First-principles data

TaPt in Pm-3m by DFT (r2SCAN) => ρ_calc 18.53 g/cm3, mean nearest-neighbour distance 2.797 Å, cell parameter a 3.230 Å, mean distance between the platinum site and the 8 closest atoms 2.797 Å
HfSb in P4/nmm by DFT (r2SCAN) => ρ_calc 10.75 g/cm3, mean nearest-neighbour distance 2.915 Å, cell parameter a 3.884 Å, unit cell dimension c 6.150 Å, minimum distance from Hf to any other atom 2.915 Å
Li4H16Sb3PC4O12 in P1 by HSE06+D3 => ρ_calc 2.550 g/cm3, mean nearest-neighbour distance 1.336 Å, cell parameter a 4.749 Å, b-axis length 9.520 Å, unit cell dimension c 9.866 Å, mean distance between the antimony site and the 4 closest atoms 1.934 Å
LiCu8 in I4/mmm by DFT (r2SCAN) => ρ_calc 8.286 g/cm3, mean nearest-neighbour distance 2.520 Å, cell parameter a 7.579 Å, unit cell dimension c 3.595 Å, mean distance between the lithium site and the 12 closest atoms 2.538 Å